According to r2SCAN, LaAg₂Zn₃ intermetallic in P6/mmm, #191 has a shear modulus of 37 GPa and a Young's modulus of 97 GPa.

According to HSE06, the magnesium mercury selenide Mg₃Hg₂Se₅ in I-4m2, #119 has a calculated band gap of 1.45 eV.